DFT results

Zn3S2F2 (space group C2/c, monoclinic)
functional: r2SCAN+rVV10
V/N: 16.2 Å³ per atom

Zr2SiP3(001) (space group P-4m2, tetragonal)
functional: learned potential, on a structure that it relaxed and DFT didn't
E_ads(H) (MLIP relaxation and energy): -0.79 eV
MLIP adsorption energy of OH (MLIP-relaxed structure): -0.37 eV
ΔE_H* − ΔE_OH* (ML potential, structure optimized with the same potential): -0.42 eV

Sr2CeO4 (space group Pbam, orthorhombic)
functional: DFT-r2SCAN
magnetic moment per atom: 0.00 μB per atom

KBiF6 (space group R-3m, rhombohedral)
functional: DFT-r2SCAN
magnetic moment per atom: 0.00 μB per atom

Ca2PbI6 (space group P-31m, trigonal)
functional: rev-vdW-DF2
density: 4.73 g/cm³
decomposition energy (negative if stable): -1 meV atom⁻¹

SiC: 4H-SiC with 3 C, 1 P and 1 H added, and 1 Si removed, in charge state +1, structure b37409
functional: PBEsol
ΔE vs. initial structure: 1.88 eV

Rh2S3 (space group Pbcn, orthorhombic)
functional: DFT-r2SCAN
density: 6.37 g/cm³
decomposition energy (negative if stable): -22 meV atom⁻¹
cohesive energy (E_coh): 4.57 eV per atom
expt.: density = 6.4 g/cm³ (orthorhombic), cohesive energy = 4.61 eV per atom

Lu5Ni2Sn (space group I4/mcm)
functional: DFT-r2SCAN
E_f: -0.47 eV per atom

BaAcAl4H (space group P3m1, trigonal)
functional: DFT-r2SCAN
magnetic moment per atom: 0.00 μB per atom

KHf3Pd5 (space group P4/nmm, tetragonal)
functional: r2SCAN+rVV10
E_f: -0.63 eV per atom

CuScS2(001) (space group P2/m, monoclinic)
functional: r2SCAN+rVV10
semilocal ionization energy: 5.08 eV
CBM depth below vacuum (semi-local functional): 4.22 eV

Ge, doped with 10^20.12 cm⁻³ Ga, grown at 600 °C
functional: HSE (25% exact exchange in Si, 33% in Ge) defect energies in mass action
remark: in holes, at the solubility limit
log10 of the maximum achievable doping in cm⁻³: 20.46

CsCl-type HfOs(110)
functional: DFT-PBE
work function Φ: 4.45 eV

Rb2PdI4 (space group P4/mmm, tetragonal)
functional: r2SCAN+rVV10
V/N: 44.0 Å³ per atom

Tl2S (space group P-3m1, trigonal)
functional: r2SCAN+rVV10
energy barrier for interlayer sliding: 3.03 meV Å⁻²
interlayer sliding barrier (at the harder gap if there are two): 3.03 meV Å⁻²

Hf2Se (space group P63/mmc, hexagonal)
functional: r2SCAN+rVV10
V/N: 20.6 Å³ per atom

2H-NbSe2 (space group P63/mmc)
functional: optB86b-vdW
density: 6.45 g/cm³
decomposition energy (negative if stable): -35 meV atom⁻¹
Fermi-level density of states: 0.95 per eV per atom
expt.: density = 6.3 g/cm³

In-containing Si(001) at −1.5% strain in equilibrium with a reservoir of As at Δμ = −0.12 eV
functional: r2SCAN
surface energy per unit area: 0.493 J/m^2
clearing chemical potential: -0.991 eV
averaged surface stress: 1.84 N/m
margin to a phase boundary: 0.87 eV
segregation energy (E_segr): -1.05 eV

ZrSe3 (space group P21/m)
functional: r2SCAN+rVV10
energy barrier for interlayer sliding: 2.55 meV Å⁻²
interlayer sliding barrier (at the harder gap if there are two): 2.55 meV Å⁻²

CuAlO2 with 50% CuGaO2, doped with 10^19.9 cm⁻³ Mg, grown at 700 °C with anion share 0.6 and copper share 1 and 10^−2 bar of hydrogen, annealed at 600 °C
functional: HSE06 defect energies in mass-action equilibrium
remark: hydrogen from H2 or its compound with the anion, whichever gives it the lower chemical potential; an upper limit
log10 of the compensating charge concentration in cm⁻³: 12

YThH4(101) (space group P4/mmm, tetragonal)
functional: r2SCAN+rVV10
work function Φ: 2.81 eV

RuRhP (space group Pnma)
functional: DFT-r2SCAN
magnetic moment per atom: 0.00 μB per atom

KBr (space group P42/mmc, tetragonal)
functional: r2SCAN+U ΔSCF estimate, scaled to measurement
estimated position of the lowest-energy 4f–5d absorption of divalent europium: 2.42 eV

double perovskite LiBa2ReO6(111)
functional: r2SCAN+rVV10
electron affinity (EA) from the exchange-correlation functional used for the slab: 2.56 eV
ionization potential (same functional as the slab calculation): 4.85 eV